RuAl (110) on top of MgAl2O4 (001)
functional: r2SCAN+rVV10
remark: this method failed a lab check: a work of adhesion's change between two substrates
ideal work of separation (W_sep): 0.880 J/m^2
adhesion work (no more than twice the surface energy of the metal): 0.883 J/m^2
contact angle: 132 °

Fm-3m KBr(100) on P-4m2 InGaSb2(100) [zincblende (110)]
functional: r2SCAN+rVV10
separation work: 0.186 J/m^2
minimum interfacial distance: 2.96 Å
interface dipole potential: -0.967 eV

Mo (100) [Im-3m]/TiN (100) [Fm-3m] stack, lattice match 2
functional: r2SCAN+rVV10
separation work: 5.21 J/m^2
minimum interfacial distance: 2.09 Å
work function of Mo minus that of TiN: 1.28 eV

NbPd3 (001) [I4/mmm]/GeO2 (100) [P42/mnm] stack, lattice match 2
functional: r2SCAN+rVV10
remark: this method failed a lab check: work of separation
separation work: 2.82 J/m^2